DFT results

rhombohedral ordered AlP0.5Sb0.5 (R3m, rhombohedral), biaxial ε_∥ = -2%, (0001) plane by PBEsol (remark: without LO-TO splitting) => highest-frequency Γ mode without LO–TO splitting 421 1/cm
Pt3NiAl4 (R3) by PET-OMAD-S (machine-learned potential) (remark: without LO-TO splitting) => highest-frequency Γ mode without LO–TO splitting 363 1/cm
hexagonal ordered Pd2Ge0.5Si0.5 (P-6m2, hexagonal) by PET-OMat-S (machine-learned potential) (remark: without LO-TO splitting) => highest-frequency Γ mode without LO–TO splitting 288 1/cm
trigonal ordered HgSe0.5Te0.5 (P3m1, trigonal) by PBE+D3(BJ) (remark: without LO-TO splitting) => highest-frequency Γ mode without LO–TO splitting 161 1/cm